Calculations on antisite Si on the Hf sublattice neighboring Ti on the Hf site in hafnon (HfSiO4) (charge -1, spin 1/2, about Cs symmetry, nucleus: Ti with 7 O at 1.97 to 2.21 Å, part of the defect and with the most spin) with hybrid DFT (HSE06) (remark: transition-metal guests' couplings missed their lab check; much of the isotropic part may be the PAW potential's error; the orbital term is left out, and may be large) yield a ⁴⁷Ti principal hyperfine coupling constant (smallest in magnitude) of 14.1 MHz, an intermediate-magnitude principal value of the ⁴⁷Ti hyperfine tensor of 42.4 MHz, a largest-magnitude principal value of the ⁴⁷Ti hyperfine tensor of 78.2 MHz and a core-polarization contribution to the ⁴⁷Ti isotropic hyperfine coupling of 63.6 MHz. Calculations on Ti on Ga's site next to interstitial O in beta-Ga2O3 (C2/m) (charge 0, spin 1/2, on the Ga site with 6 O at a mean 2.00 Å, about C1 symmetry, nucleus: Ti with 7 O at 1.92 to 2.22 Å, part of the defect, 1.93 Å from the atom with the most spin) with hybrid DFT (HSE06) (remark: transition-metal guests' couplings missed their lab check; this charge is never the stable one) yield a ⁴⁷Ti principal hyperfine coupling constant (smallest in magnitude) of 5.30 MHz, an intermediate-magnitude principal value of the ⁴⁷Ti hyperfine tensor of 5.81 MHz, a largest-magnitude principal value of the ⁴⁷Ti hyperfine tensor of 6.30 MHz and a core-polarization contribution to the ⁴⁷Ti isotropic hyperfine coupling of -1.37 MHz. With hybrid DFT (HSE06), we obtain for Ti on the Al site neighboring Zr on the Al site in AlN (charge -1, spin 1/2, about Cs symmetry, nucleus: Ti with 4 N at 2.01 to 2.09 Å, part of the defect, 2.66 Å from the atom with the most spin) (remark: transition-metal guests' couplings missed their lab check; the ground state is unsure) a ⁴⁷Ti principal hyperfine coupling constant (smallest in magnitude) of 1.08 MHz, an intermediate-magnitude principal value of the ⁴⁷Ti hyperfine tensor of -2.87 MHz, a largest-magnitude principal value of the ⁴⁷Ti hyperfine tensor of -22.5 MHz and a core-polarization contribution to the ⁴⁷Ti isotropic hyperfine coupling of -2.56 MHz.